Calculated properties

r2SCAN gives Cs1 Na1 Po1 (P4/nmm) a formation energy per atom of -1.11 eV per atom.
optB88-vdW gives Hf1 S4 Sn1 (Imma) (remark: doubtful: it includes the strain energy of another functional's geometry) a formation energy per atom of -1.13 eV per atom.
BLYP predicts that SnGe3 (R-3) (remark: doubtful: it includes the strain energy of another functional's geometry) has a formation energy per atom of 0.24 eV per atom.
PET-OMat-S (machine-learned potential) predicts that MnFe6Pt3Ni4 (P4mm) has a formation energy per atom of -0.11 eV per atom.
PBEsol gives rhombohedral LaGaO3 (R-3c) a formation energy per atom of -2.81 eV per atom.
r2SCAN+rVV10 predicts that CsRb3Sc4S8 (R3m) has a formation energy per atom of -2.07 eV per atom.
PBEsol gives As1 Ba4 P3 Pt8 (C222) a formation energy per atom of -0.84 eV per atom.
HSE06 gives Cd3 Hg2 S2 Se4 Zn1 (P1) a formation energy per atom of -0.63 eV per atom.
r2SCAN+rVV10 gives Hg7 Se2 Te5 (Cm) a formation energy per atom of -0.17 eV per atom.
r2SCAN gives Cu4 Ni1 Pt5 (P4/mmm) a formation energy per atom of -0.16 eV per atom.
LDA gives TaNbMo2 (P4/mmm) (remark: doubtful: it includes the strain energy of another functional's geometry) a formation energy per atom of -0.14 eV per atom.
LDA gives Al1 In1 Te3 (P21/c) (remark: doubtful: it includes the strain energy of another functional's geometry) a formation energy per atom of -0.28 eV per atom.
r2SCAN+D3(BJ) predicts that Al1 In1 Pd6 (Fm-3m) has a formation energy per atom of -0.53 eV per atom.
PBEsol gives Al1 Ga4 Ir1 (I4/mcm) a formation energy per atom of -0.34 eV per atom.
r2SCAN gives C2 Ca2 Ni1 (P-3m1) a formation energy per atom of -0.23 eV per atom.
PBEsol gives HfNb3In2 (P1) (remark: doubtful: it relaxed to a cell whose proportions differ from the given one's by over 8%) a formation energy per atom of -0.04 eV per atom.